Simulation summary

LAK on r2SCAN geometries predicts that an O atom (bonded to 1 In, 1 Ga and 2 Zn; to 1 In and 3 Zn without the defect; 2.64 Å from the defect) at an O vacancy holding one H (charge -1; as H on metal; the missing O was bonded to 1 In, 1 Ga and 2 Zn; nearest metals Ga at 1.5 Å, Zn at 1.9 Å, In at 2.0 Å, Zn at 2.7 Å and Zn at 2.8 Å) in a-In–Ga–Zn–O with cation ratio In:Ga:Zn = 5:1:6 (remark: such values missed their lab check; a learned potential made the glass; it may ionize in a larger cell; metals trap two of the electrons, and in HSE06 such forms are almost never as stable as charge +1) has a nuclear quadrupole coupling constant C_Q of ¹⁷O of -1.95 MHz.

rev-vdW-DF2 gives an ordered monolayer of the phosphonic acid C18H39O3P (R-PO(OH)2 → RPO3H* + ½ H2, R = octadecyl) on unmodified niobium (110) (areal density 5.21 nm⁻², 2-molecule supercell) (remark: this kind of calculation missed its lab check; such changes were mostly too negative) a Φ_coated − Φ_uncoated of -2.39 eV.

r2SCAN on HSE06 geometries predicts that Nb on Zr's site next to Sr on Zr's site in monoclinic ZrO2 in P21/c (charge -2, spin 1/2, about C1 symmetry, nucleus: Zr with 7 O at 2.06 to 2.27 Å, 3.41 Å from the atom with the most spin) has a N↑ − N↓ in the atom's Voronoi cell of 0.010 electrons.

PBEsol on HSE06 geometries predicts that Cr on Ga's site in zinc-blende GaP in F-43m (charge -2, spin 5/2, about Td symmetry, nucleus: P with 4 Ga at 2.35 to 2.36 Å, 9.74 Å from the atom with the most spin, mean of 12 alike) (remark: the isotropic part lacks core polarization; in a test radical the isotropic part was over 25% off the all-electron value) has an isotropic ³¹P hyperfine coupling constant of 2.55 MHz and a ³¹P dipolar HFC A_dip (A∥ = A_iso + 2A_dip) of 0.11 MHz.

r2SCAN predicts that an O atom (bonded to 1 In, 1 Ga and 1 Zn; 2.79 Å from the defect) at an O vacancy (charge +2; the missing O was bonded to 4 In; nearest metals In at 2.3 Å, In at 2.4 Å, In at 2.5 Å, In at 2.6 Å and Ga at 3.5 Å) in a-In–Ga–Zn–O with cation ratio In:Ga:Zn = 3:1:2 (remark: such values missed their lab check; a learned potential made the glass) has a nuclear quadrupole coupling constant C_Q of ¹⁷O of 5.55 MHz and an EFG asymmetry parameter η of 0.65.

DD-r2SCAN gives Ag on Mg's site in MgO in Fm-3m (net spin 1 μB at charge +2 and 2 μB at charge +1) a (+2/+1) double donor level above the valence band of 1.03 eV and a (+2/+1) double donor level below the conduction band of 7.60 eV.

RPBE//rev-vdW-DF2 gives the reaction Si2Cl6* → 2 SiCl3* on Si-terminated CoSi2(111) precovered with 0.7 iPr-dad per nm² (1.49 nm² cell, iPr-dad: 1,4-diisopropyl-1,4-diazabutadiene) (remark: only an estimate, as no saddle converged; the clean surface's cell may differ in width; the clean surface's value is doubtful) a change in transition-state energy from the clean surface, with both energies relative to the gas of 0.21 eV.

r2SCAN-D4//ωB97X-D3(BJ) gives the gas-phase protolysis MoO2F2 + (CH3)3CNH2 → MoO2((CH3)3CNH)F + HF (remark: the same calculation in ωB97M-V missed its lab check on transition metals' reaction enthalpies) a heat of reaction ΔH at 298 K of 25.0 kJ/mol.

PBEsol gives Ga-doped monoclinic ZrO2 (P21/c) with Ga on 6.25% of cation sites and charge-compensating vacancies on 1.56% of O sites (ε_xx = ε_yy = -2% referred to the polar phase's (001) plane, this phase's own lowest-energy orientation, one SQS realization, Zr30Ga2O63) (remark: not checked against measurements) a relative energy with respect to the ferroelectric Pca2_1 film of -36.4 meV per formula unit.

RPBE//r2SCAN+rVV10 predicts that the reaction GeH3SiH3(g) → GeH3* + SiH3* (dissociative adsorption) at the two atoms of one dimer (bare Ge and bare Ge) on Ge(001)-(2×1) with all other surface sites capped by H (periodic surface cell, 2.56 nm²) (remark: not checked against measurements) has an adsorption energy before reaction (negative if bound) of 0.24 eV and a reaction energy from separated reactants to product of -1.20 eV.

RPBE on r2SCAN geometries predicts that vacancy-assisted rhodium migration in iridium monosilicide (IrSi) in Pnma (at an Ir lattice site with a paired Ir vacancy, cell axes ordered b < a < c) (remark: the same calculation in r2SCAN missed its lab check; an upper bound) has an activation energy of diffusion at a fixed vacancy concentration of 2.55 eV.

HSE06//r2SCAN+rVV10 predicts that initially bare anatase TiO2(001), after adsorbing 0.8 HF per nm² (1.28 nm² cell) (remark: a rebuilt layer, which a real surface needn't reach; the starting surface has a lower form) has a VBM of the upper half of the slab vs. vacuum of -8.17 eV and an E_LUMO − E_vac for the upper half of the slab of -4.50 eV.

HSE06 on r2SCAN+rVV10 geometries gives substitutional Gd_Hf defect at the (110) 180° domain wall of Pca2_1 HfO2 (tetragonal distortion reversed and polar layers not offset, charge -1, defect at fractional (0, 0, 0) of the non-polar parent cell, areal density one defect per 73 Å² of wall) (remark: not checked against measurements; uncorrected for its images' field, which can attract the wall) a defect binding energy at the domain wall, where positive values favour binding of 0.058 eV and an absolute difference in defect energy between the two domains of 0.003 eV.

r2SCAN gives a Zn atom (bonded to 4 O; 3.81 Å from the defect) at an O vacancy with one H 2.1 Å away (charge -1; as H on metal; the missing O was bonded to 1 Ga and 3 Zn; the metals nearest to the vacant site are Ga at 1.7 Å, Zn at 1.8 Å, Zn at 2.0 Å, Zn at 2.6 Å and Zn at 2.7 Å) in a-InGaZnO4 cooled at a rate of 270 × 10¹² K/s (remark: such values missed their lab check; a learned potential made the glass; it may ionize in a larger cell; metals trap two of the electrons, and in HSE06 such forms are almost never as stable as charge +1; includes a lasting rearrangement of the glass) a ⁶⁷Zn C_Q of 30.7 MHz and an EFG asymmetry parameter η of 0.80.

ωB97X-D3(BJ) predicts that gaseous Y(NHMe)3⁻ (doublet, anion of: tris(methylamido)yttrium) has a distance from central Y to ligand N of 2.190 Å, a smallest nitrogen–yttrium–nitrogen angle of 106 deg and a θ_max(N–Y–N) of 110 deg.

HSE06 ΔSCF on r2SCAN+rVV10 geometries gives a C atom (in C9H24HfN3; bonded to 3 H and N; one of 3 alike) of the adsorbed product of the step Hf(NEtMe)4 → Hf(NEtMe)3* + NEtMe* on clean (100) surface of silicon with p(2×2) ordering of buckled dimers (adsorbed at a surface density of 0.85 × 10¹⁴ per cm²) (remark: not checked against measurements; the product may have lower forms) a carbon 1s core-electron binding-energy shift relative to C bonded to 3 H and N in gaseous Hf(NEtMe)4, averaged over 4 such atoms of 0.17 eV.

PBEsol ΔSCF on HSE06 geometries predicts that an Al atom (bonded to 4 O at 1.79 to 1.89 Å and 1 F at 1.83 Å; bonded to the added F; 1.4 Å into the amorphous Al2O3 from the interface) at a Ga dangling bond (backed by three As) with added F (charge 0; 0.6 Å into the In0.5Ga0.5As from the interface) in a stack of Al2O3/In0.5Ga0.5As(110) (remark: atoms' shifts narrowly missed their lab check; one small model of the interface; the alloy is an ordered stand-in; the frozen core made Al's shifts 12% off in test molecules) has a XPS binding-energy shift of Al 2p from the same atom's defect-free value of -0.05 eV, an Al 2p core-level shift in the initial-state approximation, with respect to the same atom in the absence of the defect of -0.15 eV and a final-state (screening) contribution to the Al 2p binding energy shift relative to the same atom in the defect-free structure of 0.10 eV.

G0W0@ωB97X-D3(BJ)//ωB97X-D3(BJ) gives gaseous Ru(allyl)I (name: (allyl)iodoruthenium) (remark: not checked against measurements) a negative of the energy of occupied level 7 relative to vacuum, counted from the highest, degenerate levels grouped of 9.5 eV, a negative of the energy of occupied level 8 relative to vacuum, counted from the highest, degenerate levels grouped of 9.7 eV, a negative of the energy of occupied level 9 relative to vacuum, counted from the highest, degenerate levels grouped of 10.1 eV, a negative of the energy of occupied level 10 relative to vacuum, counted from the highest, degenerate levels grouped of 10.3 eV, a negative of the energy of occupied level 11 relative to vacuum, counted from the highest, degenerate levels grouped of 10.4 eV and a negative of the energy of occupied level 12 relative to vacuum, counted from the highest, degenerate levels grouped of 10.6 eV.

DD-PBE0 on HSE06 geometries predicts that a mercury-for-silicon substitution in 4H-silicon carbide (4H polytype, charge -1, spin 1/2, on the hexagonal site of Si, about C1 symmetry, nucleus: C with 4 Si at 1.88 to 1.89 Å, 2.87 Å from the atom with the most spin) has an isotropic ¹³C hyperfine coupling constant of 11.8 MHz, a ¹³C anisotropic hyperfine parameter b (A∥ = a + 2b) of 8.08 MHz and a N↑ − N↓ in the atom's Voronoi cell of 0.070 electrons.

ωB97X-D3(BJ) gives the homogeneous gas-phase protolytic reaction between MoOCl4 and PH3 producing MoO(PH2)Cl3 and HCl a S(products) − S(reactants) at 298 K and 1 bar of 0.5 J/(mol K) and a zero-point energy correction to the reaction enthalpy of 0.3 kJ/mol.

rev-vdW-DF2 gives the reaction Hf(CH3OH)(MeCp)2(NH2)* → Hf(MeCp)2(NH2)* + CH3OH* on Hf/N-terminated HfN(100) a length of the breaking Hf-O bond in the transition state of 3.39 Å, a rigid-slab imaginary frequency at the first-order saddle point, given as a positive number of 68 cm⁻¹, a net atomic Bader charges summed over the adsorbate in the transition state of -0.64 e and a zero-point energy correction to the forward activation energy of -0.04 eV.

G0W0@r2SCAN + r2SCAN relaxation energies predicts that a hafnium-for-zinc substitution in magnesium zinc selenide (MgZn3Se4) in P-43m (atomically ordered alloy) (remark: spin-orbit coupling matters here, and is left out; less sure for a partly filled d or f shell; the host's gap may be too narrow; not converged with the cell's size; not checked against measurements) has a (+2/+1) double donor level above the valence band of 2.22 eV and a (+1/0) donor level above the valence band of 2.81 eV.

r2SCAN ΔSCF on r2SCAN+rVV10 geometries gives a surface Hf atom (bonded to 5 O, and to O of the adsorbate; 1.0 Å below the adsorbate-free surface's top heavy atom) beside intact adsorbed acetone on clean m-HfO2(-111) (adsorbed at a surface density of 0.76 × 10¹⁴ per cm²) (remark: its lab check passed, but had no case like this; a bond of the surface opens; less sure for a transition metal in a compound) a Hf 4f7/2 core-level shift with respect to the substrate line of -0.28 eV, a Hf 4f7/2 CLS in the initial-state approximation, relative to the substrate peak of -0.45 eV and a Hf 4f7/2 core-level shift from the substrate line (final-state part only) of 0.17 eV.

r2SCAN predicts that one additional Cl atom incorporated in an amorphous Ru37Ta37N26 matrix (in one cell, at the most stable site, with nearby atoms Ru 2.43, Ta 2.49, Ta 2.52, Ta 2.86, Ta 3.05, Ta 3.11 Å away) (remark: a most stable site has a host atom moved to another place, and a lower one may have been missed; a learned potential made the glass) has a Cl Bader charge of -0.70 e, an approximate partial volume of Cl of 17.2 Å^3 and a maximum host-atom displacement (N atom) of 3.41 Å.

harmonic transition-state theory on rev-vdW-DF2 gives the reaction Hf(cyclo[CCHCHCHCH])(Cp)* → Hf(Cp)* + cyclo[CCHCHCHCH]* on Si-terminated HfSi(210) (axes b < c < a) (remark: this method missed its lab check on barriers) a log10 k_f(200 °C) in s⁻¹ of 2.8, a log10 k_f(300 °C) in s⁻¹ of 4.5, a log10 k_f(400 °C) in s⁻¹ of 5.7 and a log10 k_b (s⁻¹ per site, unit coverages) at 300 °C of 7.3.

r2SCAN+rVV10 predicts that the band of the O-H stretch of OH bonded to Si (the lower in wavenumber of 2 such; one mode per cell) at the reacting site after the step O-SiMe3* + Al2Me6 → O-Al2Me5* + SiMe4 (earlier: SiMe3(NMe2) binds at O-H and loses NMe2 as HNMe2) on Q³ α-cristobalite SiO2(101) surface (4.9 SiOH nm⁻²) (supercell cross-section 1.6 nm²) (remark: the product may have lower forms) has an average interatomic distance in the bonds that stretch of 0.963 Å and a Cartesian interatomic force constant along the bond of 49.3 eV/Å².

r2SCAN ΔSCF gives a Mo atom (bonded to 2 O at 2.15 to 2.25 Å and 7 Mo at 2.54 to 3.12 Å; 3.0 Å from the defect's centre; in the electrode's outer plane) at La on Mo's site (0.6 Å outside the electrode's outer plane) in a stack of Mo(110)/a-Al2O3/Mo(110) stack with 6.2 extra O atoms per nm² (remark: atoms' shifts narrowly missed their lab check; one small model of the interface; the stack has a lower, rebuilt form) a XPS binding-energy shift of Mo 3d from the same atom's defect-free value of -0.33 eV.

rev-vdW-DF2 gives the reaction Ir(EtCp)(cod)* + O* → Ir(cyclo[CCH2CH2CHCHCH2CH2CH])(EtCp)* + OH* on Ir(211) (cod: 1,5-cyclooctadiene) (remark: this method missed its lab check; an adsorbate's ring lies on the surface, and has nearly left its metal; the barrier may be far too high, as the path may not begin at the reactant's lowest pose) a reaction barrier referenced to the separately adsorbed reactants of 1.01 eV.

harmonic transition-state theory on optB88-vdW//rev-vdW-DF2 predicts that the reaction SiH2(CH3)2* → SiH(CH3)2* + H* on Co(0001) (remark: the same calculation in rev-vdW-DF2 missed its lab check on barriers; it probably has a faster way to split; no saddle was found on the path; further bonds break past the saddle) has a log10 k_f(200 °C) in s⁻¹ of 13.0, a log10 k_f(300 °C) in s⁻¹ of 13.1, a log10 k_f(400 °C) in s⁻¹ of 13.1, a log10 k_b (s⁻¹ per site, unit coverages) at 300 °C of 1.2 and a reactive sticking coefficient at 300 °C (log10) of 0.0.

PBEsol gives Al migration along the hcp Ru (11-24)[1-100] symmetric tilt GB (remark: the same calculation in r2SCAN missed its lab check) a migration barrier of the Al_Ru–V_Ru complex in the [1-100] direction of 1.80 eV, a migration barrier of the Al_Ru–V_Ru complex in the [22-4-3] direction of 1.79 eV, a migration energy of the Al interstitial or interstitialcy along [1-100] of 2.36 eV and a migration energy of the Al interstitial or interstitialcy along [22-4-3] of 2.00 eV.

RPBE//rev-vdW-DF2 predicts that the reaction Rh(CH2CHCH2)(CO)2* → Rh(CH2CCH2)(CO)2* + H* on Si-terminated MnP-type RhSi(011) (axes b < a < c) precovered with 3.8 CH2CHCH2 per nm² (cell cross-section 1.58 nm^2) (remark: the layer has a lower arrangement that the search missed; the surface itself rearranges; the barrier may be too low, as DFT didn't follow the whole path; the reactant is unbound in this method, so this means little) has a forward barrier E_a,fwd, referenced to the adsorbed reactant of 1.33 eV.

rev-vdW-DF2 on r2SCAN+rVV10 geometries predicts that one O2 molecule on free-standing monolayer h-BN with a triangular 16-atom hole (ten B and six N) whose 12 rim atoms are replaced by O (relaxed defect with distinct sides, one designated upper) (remark: r2SCAN+rVV10 missed its lab check on the few such cases measured) has an E_ads in the upper-side physisorption well (negative = bound) of -0.079 eV.